## Na2La2Sn3O10 in I4/mmm
r²SCAN+D3(BJ) results
electron band mass: 0.32 m_0

## AgScO₂ in P3m1, trigonal
DFT-r2SCAN results
electron band mass: 0.48 m_0

## ordered Sn₀.₅Si₀.₅O₂ in Cmmm, orthorhombic, under biaxial strain of -2% in the (001) plane
PBEsol+D3(BJ) results
electron band mass: 0.28 m_0

## K2NaAlF6 in Fm-3m, +2% biaxial strain in the (111) plane
DFT-PBEsol results
electron band mass: 0.53 m_0

## cubic Ba₂BiSbO₆, under uniaxial strain of +2% in the [111] direction
DFT-PBE results
electron band mass: 0.29 m_0

## ordered Ga₀.₅Al₀.₅As in P3m1, trigonal, in the GaAlP₂ lattice
GLLB-SC results
electron band mass: 0.33 m_0

## BaAl₂HfO₆ in P4/mmm, tetragonal, pressurized to 10 GPa
revTPSS results
electron band mass: 0.50 m_0

## calcite-type GaBO₃ in R3̄c, rhombohedral, under uniaxial strain of -0.5% in the [11̄00] direction
DFT (LDA) results
electron band mass: 0.62 m_0

## HgZn3S4 in P3m1
DFT-r2SCAN results
electron band mass: 0.15 m_0

## TiWO₅ in I4mm, tetragonal
DFT-PBE results
remark: doubtful
electron band mass: 0.39 m_0

## ordered Sc₀.₅Ga₀.₅N in Pna2₁, orthorhombic
GLLB-SC results
electron band mass: 0.49 m_0

## LaScO₃ in P3m1, trigonal
DFT-PBE results
electron band mass: 0.98 m_0

## ordered W₀.₂₅Mo₀.₇₅Te₂ in Pmm2, orthorhombic, under uniaxial strain of +1% in the [100] direction
rev-vdW-DF2 results
remark: doubtful
electron band mass: 0.51 m_0

## Pb₃CdS₄ in R3̄m, rhombohedral, under biaxial strain of +1% in the (0001) plane
DFT (LDA) results
electron band mass: 0.15 m_0

## Ge₂SiN₄ in R3m, rhombohedral
PBE+D3 results
electron band mass: 0.37 m_0

## BaPbZr₂O₆ in I4mm, tetragonal
DFT-PBEsol results
electron band mass: 0.57 m_0

## In₂GaAlSe₆ in Cm, monoclinic
PBE+D3(BJ) results
electron band mass: 0.26 m_0

## α-Si₃N₄ in P31c, trigonal, under biaxial strain of -3% in the (0001) plane
GFN1-xTB (tight binding) results
electron band mass: 1.09 m_0
lab value: Si3N4 (amorphous): electron mass 0.5 m_e (film, approximate value)

## ScInN2 in Cmmm
DFT-PBEsol results
electron band mass: 0.19 m_0

## ordered GaSe₀.₅S₀.₅, sheet
PBE+D3(BJ) results
electron band mass: 0.19 m_0

## ordered WSe₀.₇₅Te₁.₂₅ in P3m1, trigonal
DFT (LDA) results
electron band mass: 0.55 m_0

## NaInTe₂ in I4/mcm, tetragonal, pressurized to 1 GPa
PBEsol+D3(BJ) results
electron band mass: 0.23 m_0

## GaAl₂N₃ in P3m1, trigonal, under uniaxial strain of +3% in the [0001] direction
DFT-PBEsol results
electron band mass: 0.24 m_0

## Si₂GeN₄ in P2₁/m, monoclinic, under uniaxial strain of +1% in the [010] direction
DFT-PBEsol results
electron band mass: 0.42 m_0

## ordered CdSe₀.₂₅Te₀.₇₅ in P3m1, trigonal, under biaxial strain of -2% in the (0001) plane
PW91 results
remark: doubtful: the gap is so narrow that the bands may be inverted
electron band mass: 0.05 m_0

## Ga₂B₃N₄P in Imm2, orthorhombic, in the Al₂B₃N₄P lattice
DFT-PBEsol results
electron band mass: 0.44 m_0

## ordered Sn₀.₂₅Si₀.₇₅O₂ in Immm, orthorhombic
DFT-PBEsol results
electron band mass: 0.34 m_0

## ordered Sn₁.₅Si₁.₅N₄ in Pm, monoclinic
DFT-r2SCAN results
electron band mass: 0.31 m_0

## Mg3Be3Zn2S8 in C2/m, at 4 GPa
DFT-PBE results
electron band mass: 0.40 m_0

## Sn₂GeSiO₈ in P2/m, monoclinic
r²SCAN+D3(BJ) results
electron band mass: 0.24 m_0

## cubic K₂TeCl₆ in Fm3̄m, cubic, pressurized to 4 GPa
DFT-PBE results
electron band mass: 0.45 m_0

## Hf2Zr3O10 in R-3m
DFT-PBEsol results
electron band mass: 0.85 m_0